Task: estimate the DD-PBE0 on HSE06 geometries result for Cu at an interstitial site in Si (charge 0, spin 1/2, about Td symmetry, nucleus: Si with 4 Si at 2.36 to 2.39 Å and 1 Cu at 2.42 Å, 2.42 Å from the atom with the most spin, mean of 4 alike) (remark: probably depends on the cell's size).
Answer: spin density integrated over the atom's Voronoi cell 0.017 electrons

Task: estimate the PBEsol on HSE06 geometries result for a pair made of O at an interstitial site and a Sc substitutional on Si in 4H-SiC (4H polytype, charge 0, spin 1/2, on the quasi-cubic site of Si, about Cs symmetry, nucleus: Sc with 1 O at 2.03 Å and 5 C at 2.08 to 2.77 Å, part of the defect, 2.42 Å from the atom with the most spin).
Answer: spin density integrated over the atom's Voronoi cell 0.086 electrons

Task: estimate the PBEsol on HSE06 geometries result for a pair made of a Sc substitutional on Hf and a F substitutional on O in HfO2 [Pca2_1] (charge -1, spin 1/2, on the O site with 3 Hf at a mean 2.10 Å, about C1 symmetry, nucleus: Hf with 7 O at 2.04 to 2.26 Å, 5.93 Å from the atom with the most spin) (remark: this charge is never the stable one; the electron may be partly the host's own).
Answer: spin density integrated over the atom's Voronoi cell 0.005 electrons

Q: What does PBEsol on HSE06 geometries give for N on O's site next to W on Hf's site in HfZrO4 [Pc] (polar orthorhombic phase, Hf and Zr in alternate (001) planes, charge -1, spin 1, on the O site with 2 Hf and 2 Zr at a mean 2.19 Å, about C1 symmetry, nucleus: Zr with 6 O at 2.07 to 2.27 Å and 1 N at 2.09 Å, 3.4 Å from the atom with the most spin)?
A: The spin density integrated over the atom's Voronoi cell is 0.018 electrons.

Q: What does HSE06 give for a pair made of a N substitutional on O and a N substitutional on O in A-La2O3 (charge +2, spin 1, on the O site with 6 La at a mean 2.73 Å and the O site with 4 La at a mean 2.39 Å, about Cs symmetry, nucleus: La with 5 O at 2.28 to 2.66 Å and 2 N at 2.47 to 3.04 Å, 3.04 Å from the atom with the most spin, mean of 2 alike)?
A: The spin density integrated over the atom's Voronoi cell is 0.047 electrons, the net s-electron spin within the atom's projector augmented-wave sphere is 0.002 electrons, the p contribution to the site's PAW-sphere spin magnetisation is 0.006 electrons, the atomic d spin population ρ_d (PAW sphere) is 0.021 electrons and the f-orbital spin population in the atom's PAW sphere is 0.011 electrons.

Q: What does DD-PBE0 on HSE06 geometries give for Co on Ge's site in diamond-cubic Ge [Fd-3m] (at the measured lattice, charge -1, spin 1, about C3v symmetry, nucleus: Co with 4 Ge at 2.36 to 2.39 Å, part of the defect and with the most spin) (remark: a mean over unlike nuclei or directions; sensitive to the k-mesh)?
A: The spin density integrated over the atom's Voronoi cell is 1.714 electrons.

Task: estimate the PBEsol on HSE06 geometries result for Pt at an interstitial site in GaAs (charge +1, spin 1/2, about C1 symmetry, nucleus: Pt with 3 As at 2.36 to 2.62 Å and 3 Ga at 2.43 to 2.73 Å, part of the defect, 2.36 Å from the atom with the most spin).
Answer: spin density integrated over the atom's Voronoi cell 0.118 electrons

Task: estimate the r²SCAN on HSE06 geometries result for a pair made of a Si substitutional on Zr and a Nb substitutional on Zr in monoclinic ZrO2 [P2_1/c] (charge -1, spin 1, about C1 symmetry, nucleus: Zr with 7 O at 2.07 to 2.26 Å, 3.45 Å from the atom with the most spin).
Answer: spin density integrated over the atom's Voronoi cell 0.010 electrons

Q: What does PBEsol on HSE06 geometries give for antisite Ga on the P sublattice in GaP (charge 0, spin 1, about C3v symmetry, nucleus: Ga with 4 Ga at 2.35 to 2.50 Å, part of the defect and with the most spin) (remark: the ground state is unsure)?
A: The spin density integrated over the atom's Voronoi cell is 0.457 electrons.

Q: What does HSE06 give for a Bi substitutional on Si in sinoite (Si2N2O) (charge 0, spin 1/2, about C1 symmetry, nucleus: Si with 1 O at 1.61 Å and 3 N at 1.68 to 1.75 Å, 4.83 Å from the atom with the most spin)?
A: The spin density integrated over the atom's Voronoi cell is 0.008 electrons, the net s-electron spin within the atom's projector augmented-wave sphere is -0.001 electrons, the p contribution to the site's PAW-sphere spin magnetisation is 0.001 electrons and the atomic d spin population ρ_d (PAW sphere) is 0.004 electrons.

Q: What does HSE06 give for a pair made of a Hf substitutional on Si and an Al substitutional on Si in α-quartz SiO2 (charge 0, spin 1/2, about C1 symmetry, nucleus: Hf with 4 O at 1.90 to 2.01 Å, part of the defect, 2.01 Å from the atom with the most spin) (remark: HSE06, which gave the structure, may spread the hole too far)?
A: The spin density integrated over the atom's Voronoi cell is -0.003 electrons, the net s-electron spin within the atom's projector augmented-wave sphere is -0.001 electrons, the p contribution to the site's PAW-sphere spin magnetisation is 0.002 electrons and the atomic d spin population ρ_d (PAW sphere) is -0.008 electrons.

Q: What does r²SCAN on HSE06 geometries give for N on O's site next to Si on Y's site in cubic Y2O3 [Ia-3] (charge +3, spin 1/2, on the Y site with 6 O at a mean 2.28 Å, about C1 symmetry, nucleus: Y with 6 O at 2.18 to 2.47 Å, 3.37 Å from the atom with the most spin)?
A: The spin density integrated over the atom's Voronoi cell is 0.007 electrons.

Q: What does DD-PBE0 on HSE06 geometries give for a pair made of H at an interstitial site and an As substitutional on N in GaN (charge 0, spin 1/2, about Cs symmetry, nucleus: As with 4 Ga at 2.27 to 2.30 Å, part of the defect, 3.21 Å from the atom with the most spin) (remark: this charge is never the stable one)?
A: The spin density integrated over the atom's Voronoi cell is 0.007 electrons.

Task: estimate the PBEsol on HSE06 geometries result for Cd on Sn's site in rutile SnO2 [P42/mnm] (charge -1, spin 1/2, about C2h symmetry, nucleus: Sn with 6 O at 2.01 to 2.08 Å, 3.63 Å from the atom with the most spin, mean of 4 alike).
Answer: spin density integrated over the atom's Voronoi cell 0.000 electrons

Q: What does PBEsol on HSE06 geometries give for O on P's site next to S on P's site in zinc-blende InP [F-43m] (charge +1, spin 1/2, about Cs symmetry, nucleus: In with 1 O at 2.31 Å, 2 P at 2.58 Å and 1 S at 2.72 Å, with the most spin) (remark: this charge is never the stable one)?
A: The spin density integrated over the atom's Voronoi cell is 0.125 electrons.

Task: estimate the PBEsol on HSE06 geometries result for an Ag substitutional on Si in zinc-blende SiGe [F-43m] (an ordered alloy, charge +1, spin 1, about Cs symmetry, nucleus: Si with 4 Ge at 2.38 to 2.40 Å, 6.21 Å from the atom with the most spin, mean of 2 alike).
Answer: spin density integrated over the atom's Voronoi cell 0.036 electrons